First-principles data

We ran ωB97X-D3(BJ) on gaseous TeCl(OiPr)⁺ (doublet, cation of: chloro(isopropoxo)tellurium) (remark: the ion is at best metastable) and found that its Te-Cl internuclear distance is 2.248 Å, its Te-O internuclear distance is 1.853 Å and its chlorine–tellurium–oxygen angle is 102 degrees.

When gaseous TeCl(SH) is calculated with PBE0-D3(BJ), the interatomic distance between the central tellurium atom and the chlorine atom of the ligand is 2.346 Å, the interatomic distance between the central tellurium atom and the sulfur atom of the ligand is 2.345 Å, the partial charge on the central Te from IAO population analysis is 0.44 e and the Bader charge of the central Te atom is 0.72 e.